First-principles data

1. CoPd3Ni4 [I4/mmm], (100) surface, 3.7 Å film: HSE (remark: doubtful: the cells may be in different spin or electronic states, so their differences needn't come from the stated change) net spin moment 0.8 μB/atom
2. RhPt5, (100)-oriented slab, roughly 10 Å in thickness, outermost Pt sites occupied by Ni: optB88-vdW net spin moment 0.5 μB/atom
3. Co4Pt5Zn [P4/mmm], (110) surface, 3.8 Å film: GGA-PBEsol net spin moment 1.0 μB/atom
4. Co2NiCu [R3m]: GGA-PBEsol net spin moment 0.9 μB/atom
5. Rb2CrCl4 [I4/mmm]: HSE12s net spin moment 0.6 μB/atom
6. CaFeO2Br [C2/m]: GGA-PBEsol net spin moment 0.8 μB/atom
7. Li2UTe3 [C2/m], (0 1 0) face, film thickness 12.7 Å: GGA-PBEsol net spin moment 0.3 μB/atom
8. SrVZnF6 [P312], (11-20) face, film thickness 5.4 Å: HISS net spin moment 0.3 μB/atom
9. Rh7Co2 [P-31m], (10-10) surface, 7.9 Å film: optB86b-vdW (remark: not the ground state) net spin moment 0.6 μB/atom
10. Cs2CrF6, (110)-oriented slab, roughly 13 Å in thickness, outermost F sites occupied by Cl: GGA-PBEsol net spin moment 0.2 μB/atom
11. Pt5Ni4, (001)-oriented slab, thickness ≈ 8 Å, indexed as {210} in the underlying cubic cell, Ir substituted for the outermost Ni: LDA net spin moment 0.3 μB/atom
12. MnBiS2Br [C2/m]: r²SCAN (remark: not the ground state) net spin moment 1.0 μB/atom